According to hybrid DFT (HSE06), Li on Zr's site in HfZrO4 [Cmmm] has a Li–O nearest-neighbour bond length for charge +3 of 1.80 Å, a displacement of Li from the lattice site in charge state +3 of 1.52 Å, a Li–O nearest-neighbour bond length for charge +2 of 1.81 Å, a displacement of Li from the lattice site in charge state +2 of 1.32 Å, a Li–O nearest-neighbour bond length for charge +1 of 1.85 Å and a displacement of Li from the lattice site in charge state +1 of 0.99 Å.